Simulation summary

* gas-phase reaction NbF4(OH) → NbF4 + OH: CCSD(T)//PBE0-D3(BJ) (remark: not checked against measurements) bond dissociation enthalpy (BDE) at 298 K 418.7 kJ mol⁻¹
* pair of neutral Se and Rh atoms in vacuum, lowest-energy state found, zero impact parameter, as a function of c.m. collision energy: scalar-relativistic Hartree-Fock (remark: not checked against measurements) classical turning point at 1 eV 1.943 Å, classical turning point at 3 eV 1.818 Å, classical turning point at 10 eV 1.605 Å, classical turning point at 30 eV 1.375 Å, classical turning point at 100 eV 1.119 Å, classical turning point at 300 eV 0.886 Å
* titanium nitride Ti2N [P4_2/mnm, no. 136], interstitial carbon diffusion, at rest C takes a site of N and pushes that atom out, at the highest saddle for diffusion in three dimensions, C next to 3 Ti, host N displaced off the lattice sites: r2SCAN meta-GGA (remark: rough, from a coarse k-mesh) Ω_rel 7.5 Å3
* Mo(110) (clean surface), MoOCl4 adsorbed on a full inhibitor layer of aniline (bound by aniline → C6H6N* + ½ H2; 2.6 per nm²), less one molecule per cell,, in-plane cell area 1.54 nm²: rev-vdW-DF2//r2SCAN+rVV10 (remark: not checked against measurements) molecular adsorption energy (negative if bound) -5.55 eV
* La-doped monoclinic Hf0.5Zr0.5O2 (P21/c) with La on 6.25% of cation sites and charge-compensating vacancies on 1.56% of O sites, epitaxial constraint: polar phase (111), biaxial strain +2%, orientation of lowest energy for this phase, 1 SQS, Hf15Zr15La2O63: r2SCAN+rVV10 (remark: not checked against measurements) shortest axis of the pseudocubic unit cell 4.993 Å, intermediate pseudocubic lattice constant 5.150 Å, longest pseudocubic lattice constant 5.342 Å
* PSG with a cation fraction P/(P + Si) of 1/9 (model Si32P4O74), reaction Si-O + H2 → Si-H + H-O of one molecule with one Si-O bond, attack on Si bonded to 4 O, cleaving one typical 1.62 Å bond to O that bridges 2 Si at 137°: transition-state theory on r2SCAN+rVV10 (remark: not checked against measurements; the glass is a bond-switching model; may be several orders of magnitude too high; no tunnelling or back reaction) log₁₀ of the elementary-step rate constant in s⁻¹ once the molecule has reached the bond, at 25 °C -32.7, reaction rate per bond at 25 °C in equilibrium with a gas reservoir at 1 bar (log10 of the value in s⁻¹) -39.6
* non-crystalline In–Ga–Zn oxide with [In]:[Ga]:[Zn] = 4:2:3, O atom (bonded to 1 In and 2 Zn; to 2 In and 2 Zn without the defect; 2.02 Å from the defect) at interstitial H (charge -1; as a hydroxyl; nearest metals Zn at 2.4 Å, Ga at 2.5 Å, Zn at 3.0 Å, In at 3.2 Å and Ga at 3.3 Å): r2SCAN meta-GGA (remark: such values missed their lab check; a learned potential made the glass; it may ionize in a larger cell; metals trap two of the electrons, and in HSE06 such forms are almost never as stable as charge +1; includes a lasting rearrangement of the glass; the sign means little, as η is near 1) ¹⁷O quadrupole coupling constant (C_Q) 3.01 MHz, quadrupolar asymmetry parameter η_Q 0.90
* beta-Ga2O3 [C2/m, no. 12], Cu_i: HSE06 hybrid DFT (remark: a lower state may be missing; a charge may not be stable; the carriers may be the host's own; this method missed its lab check) highest thermodynamically stable charge state 3 e